DFT (r2SCAN) predicts that O interstitial in amorphous InGaZnO4 (cooling rate 3 K/ps) (at a site where it rests at charge 0 as a peroxide ion, with O bonded to Zn at 1.97 Å, Ga at 2.11 Å, In at 2.29 Å, and O bonded to Zn at 2.08 Å, Zn at 2.14 Å) (remark: a learned potential made the glass; not checked against measurements, and a related check on crystals missed; a single hole may be bound too weakly; one site in one model; includes a lasting rearrangement of the glass) has a transition level below conduction band (0/-1) of 0.85 eV and a transition level above valence band (0/-1) of 0.63 eV.

hybrid DFT (HSE06) gives N on O's site in amorphous In-Ga-Zn oxide (In:Ga:Zn = 1:4:1) (at an O site originally bonded to Ga at 1.83 Å, Ga at 1.87 Å, Ga at 1.97 Å) (remark: a learned potential made the glass; not checked against measurements, and a related check on crystals missed; the RPA puts such levels lower in energy; one site in one model) a transition level below conduction band (+1/-1) of 1.31 eV.